DFT results

Calculations on Rb4Cd2CS2 (space group P4/mmm, No. 123) (under an applied pressure of 1.5 GPa) with DFT (PBE) yield an a of 4.988 Å, a unit cell dimension c of 10.43 Å, a calculated density of 4.115 g/cc, an average nearest-neighbor distance of 2.947 Å and a mean distance between the Rb site and its first-shell neighbors of 3.505 Å. With PBE+D3, we obtain for Sb2S (space group P4/nmm, No. 129) (lattice fixed to that of Sb2Se) a DOS within ~0.2 eV of EF of 0.610 states/eV per atom. With DFT (PBEsol), we obtain for a two-dimensional (2D) nanosheet of Hf2TiS6 a computed minimum vertical band gap of 0.521 eV. With WC, we obtain for In5P4As (space group Cm, No. 8) a computed E_gap of 0.24 eV.